Simulation summary

Compound & Case & Functional & Remark & Result \\
\hline
gaseous In(OH) & name: hydroxoindium & CCSD(T)//ωB97X-D3(BJ) & not checked against measurements & vertical ionisation energy (VIE) 9.24 eV; first adiabatic ionization energy 9.17 eV \\
gaseous SeO2F2 & name: difluorodioxoselenium & CCSD(T)//ωB97X-D3(BJ) & not checked against measurements & vertical ionisation energy (VIE) 13.25 eV; first adiabatic ionization energy 12.73 eV; EA_v 0.68 eV; VDE of the anion 4.70 eV \\